At the r2SCAN+U level, BeGeN<sub>2</sub> (space group Pna2<sub>1</sub>, #33) shows a relative weight of four-phonon processes in the scattering of heat-conducting phonons at 300 K (r2SCAN+U Boltzmann transport) of 1.0 %.

As measured, HfTe5 (Cmcm) has a density of 6.858 g/cm³ (X-ray lattice constants). According to vdW-DF3-opt2, hafnium pentatelluride (space group Cmcm, #63) has a mass density of 6.84 g cm⁻³, a ΔE vs. competing phases of -1 meV atom⁻¹ and a Fermi-level density of states of 0.08 per eV per atom.

At the r²SCAN level, the Cd<sub>2</sub>H<sub>2</sub>O<sub>6</sub>S(001) surface (space group C2/c, #15) shows a surface energy γ of 0.42 J m-2.

According to HSE06, Bi3InTe6 (space group R3m) (remark: without spin-orbit coupling) has a calculated energy gap of 0.49 eV.